Calculated properties

According to GGA-PBEsol, TlCdAsCl6 (P312) has an elastic constant C13 of 14.54 GPa, an elastic constant C33 of 18.28 GPa, an elastic constant C44 of 8.09 GPa, a Poisson's ratio (Hill average) of 0.342, a longitudinal speed of sound in a polycrystal of 2.727 km/s and a transverse speed of sound in a polycrystal of 1.337 km/s. At the HISS level, CoV (Pm-3m) shows a density of states within about 0.2 eV of the Fermi level of 0.156 states/eV per atom, a spin polarisation near the Fermi level of 30.09 % and a largest spin moment on one atom of 1.794 μB. At the r²SCAN level, Cu2CdSrAs2 (P-3m1) shows a lowest optical phonon at the zone centre (negative if imaginary) of 65.48 cm⁻¹. At the GGA-PBEsol level, B1 aluminium nitride (-3% biaxial strain in the (110) plane, other dimensions held) shows a static dielectric constant of 15.0. When unstrained AlN (wurtzite, P63mc) is measured, the static permittivity is 8.5 (300 K).